Simulation summary

According to r2SCAN, La3AsS3 (space group P213) has a formation energy from the elements of -2.32 eV per atom. At the r2SCAN level, RbKHf6Ti9C12O6 (space group P312, no. 149) shows a formation energy from the elements of -1.64 eV per atom. At the r2SCAN level, Rh5Ge3 (space group R-3m, no. 166) shows a shear modulus μ of 65 GPa and an E of 176 GPa. At the r2SCAN level, the (111) face of Cs2HgRu(CN)6 (space group Fm-3m, no. 225) shows a surface formation energy of 0.34 J m-2. According to r2SCAN+rVV10, Th3PaC4 (space group C2/m, no. 12) has a net magnetization of 0.00 μ_B/atom. According to r2SCAN, Ba2AuAs (space group Fm-3m) has a V/N of 31.8 Å³ per atom. At the r2SCAN+rVV10 level, the (10-1) surface of Ac2MgZrTe6 (space group P21/c) shows an E_vac − E_VBM of 4.82 eV. According to r2SCAN, Sc3Ga5O12 (space group Ia-3d, no. 230) has a theoretical energy band gap of 4.23 eV. According to derived from HSE06, and from the study of doping limits (r2SCAN+rVV10, against HSE06's band edges), Zn4PSeSCl (space group Pmmn, no. 59) has an energy span from the hole-doping limit to the electron-doping limit of 0.53 eV. At the r2SCAN+rVV10 level, 1T'-WTe2 (space group P21/m) shows a V/N of 26.5 Å³ per atom. According to HSE06, RaTiN2 (space group I-42d, no. 122) has a theoretical energy band gap of 2.67 eV. At the HSE06, as a correction to r2SCAN+rVV10 level, the (100) surface of NiMnF8 (space group Imm2) (remark: a learned potential puts a cut that couldn't be used 0.11 J/m² lower) shows an ionisation energy calculated with HSE06 of 11.41 eV and an EA (HSE06, most stable surface) of 8.68 eV. According to r2SCAN, dilute-limit Cu incorporation in W3B2C2 (space group P6_3/mmc, no. 194) has an enthalpy of solution of Cu of 2.76 eV, a copper solution energy E_sol at saturation of 2.76 eV, a Cu impurity relaxation volume Ω_rel of -0.8 Å^3 and an excess of the dissolution enthalpy at saturation over its element-referenced value of 0.00 eV. At the r2SCAN level, Zn3Be4O7 (space group P63) shows a net magnetization of 0.00 μ_B/atom. At the r2SCAN level, LiLa2CoO6 (space group P2_1/c, no. 14) shows an energy above the lowest-energy combination of other phases of -9 meV per atom. According to r2SCAN, the (100) face of orthorhombic Ag8GeS6 (remark: perhaps lowered by a distortion) has a surface formation energy of 0.38 J m-2.